Computed values

Compound  System  Theory  Remark  Result
Si(100)-(2×1) with two H atoms per dimer, one at each end  C atom (in C9H17HfN2; bonded to 3 H and N; one of 4 alike) of the adsorbed product of the step Si-H* + HfCp(NMe2)3 → Si-Hf(C5H5)(NMe2)2* + HNMe2, coverage = 0.85/nm2  r2SCAN ΔSCF on r2SCAN+rVV10 geometries  its lab check passed, but had no case like this; the product may have lower forms  core-level C 1s binding energy (from the vacuum level of the adsorbate-free surface, calibrated to one measured line) 290.72 eV
a shorted capacitor of polar (Pca21) Hf0.5Zr0.5O2 (001) between TaN(001) electrodes  8 cation planes thick, ordered alloy, rock-salt TaN strained to fit the film, abrupt single-domain model, polarization counted from cubic fluorite  LDA on r2SCAN+rVV10 geometries  the same calculation in HSE06 missed its lab check; the electrode is strained by up to 6.9%  electron barrier (interface that the polarization points away from) 1.18 eV; electron barrier (interface that the polarization points toward) 0.90 eV; hole barrier (interface that the polarization points away from) 2.81 eV; hole barrier (interface that the polarization points toward) 3.08 eV
hydroxylated m-ZrO2(-111), bridging OH coverage 4.5 nm⁻²  reaction C6H11* + H2O → C6H12O + H* at a full inhibitor layer of 3-hexyne (bound by hexyne + H* → C6H11*; 3.0 per nm²), 1.33 nm² surface unit cell  optB88-vdW//r2SCAN+rVV10  r2SCAN+rVV10 missed its lab check on layers' densities and losses; a higher saddle may lie on the way  activation barrier (from the adsorbed state) 2.67 eV; transition-state energy (relative to the separated reactants) 1.48 eV
TiN(001)/a-Al2O3/TiN(001) MIM structure with 5.2 added oxygen atoms per nm²  O atom (bonded to 3 Al at 1.77 to 1.92 Å; 2.7 Å from the defect's centre; 3.8 Å into the amorphous Al2O3 from the electrode's outer plane) at H on O's site (1.8 Å into the amorphous Al2O3 from the electrode's outer plane) in a stack  PBEsol ΔSCF on r2SCAN geometries  atoms' shifts narrowly missed their lab check; one small model of the interface; the stack has a lower, rebuilt form; the shift's zero is unsure by a few tenths of an eV  core-level O 1s binding-energy shift (relative to the mean line 3 to 5.5 Å from the metal in the amorphous Al2O3 without the defect) 0.37 eV; initial-state part of the O 1s shift (relative to the mean line 3 to 5.5 Å from the metal in the amorphous Al2O3 without the defect) 0.39 eV; final-state (screening) part of the O 1s shift (relative to the mean line 3 to 5.5 Å from the metal in the amorphous Al2O3 without the defect) -0.02 eV